Calculated properties

* titanium mononitride (space group Fm-3m), (110)[1-10] shear with a fixed superimposed hydrostatic pressure of 4 GPa, other stresses relaxed to their hydrostatic values, stress and strain in excess of the hydrostatic preload: r2SCAN meta-GGA d(Ti–N) of the most stretched bond at shear strain γ = 0% 2.106 Å, d(Ti–N) of the most stretched bond at shear strain γ = 1.4% 2.122 Å, d(Ti–N) of the most stretched bond at shear strain γ = 3.5% 2.146 Å, d(Ti–N) of the most stretched bond at shear strain γ = 7% 2.190 Å, d(Ti–N) of the most stretched bond at shear strain γ = 10.5% 2.239 Å